hydrogen-passivated Si(100)-2×1 surface with a single H on every dimer atom, Cu atom (in C5H7CuO2; bonded to 2 O, and to 2 Si of the surface) of the adsorbed product of the step Si-H* + Cu(acac)2 → Si-Cu(acac)* + Hacac, 0.85 nm⁻² coverage by HSE06 ΔSCF on r2SCAN+rVV10 geometries (remark: not checked against measurements; the product may have lower forms; less sure for a transition metal in a compound) → core-level Cu 2p3/2 binding-energy shift (relative to Cu bonded to 2 O and 2 C in gaseous Cu(hfac)(vtms)) -2.27 eV
adsorbate-free Cu (111) facet, Cu atom (in C10H14CuO4; bonded to 2 O and C, and to 3 Cu of the surface) of the adsorbed product of the step Cu(acac)2 → Cu(acac)* + acac*, 1.14 nm⁻² coverage by RPBE ΔSCF on r2SCAN+rVV10 geometries (remark: not checked against measurements; the product may have lower forms; less sure for a transition metal in a compound) → core-level Cu 2p3/2 binding-energy shift (relative to Cu bonded to 2 O and 2 C in gaseous Cu(hfac)(vtms), after adding the adsorbate-free surface's work function) -3.07 eV
bare Cu2O(111), surface Cu atom (bonded to 2 O; 1.1 Å below the adsorbate-free surface's top heavy atom; one of 2 alike) beside reacted AlMe3 (split into CH3Al (on O), CH3 (on O) and CH3CuO (with CuO from the slab, with no bond to the surface)), coverage 0.81 per nm² by HSE06 ΔSCF on r2SCAN+rVV10 geometries (remark: its lab check passed, but had no case like this; another termination may be more stable; the surface is metastable, as it has a lower form; includes a rearrangement of the slab; other products may be lower; less sure for a transition metal in a compound) → copper 2p3/2 core-electron binding energy shift (ΔCEBE) from the same level in the substrate 0.17 eV